Simulation summary

According to DD-RSH-CAM, Ga replacing Mg in cubic Mg1 Se8 Zn7 in F-43m (chemically ordered alloy) has a shortest Ga–Se bond length, q = -1 of 2.59 angstrom and a magnitude of the Ga displacement from its lattice site for defect charge -1 of 1.57 angstrom.